DFT results

NiAgPd$_{2}$Al$_{2}$ (P3m1) | GGA-PBEsol | average volume per atom 14 Å³ per atom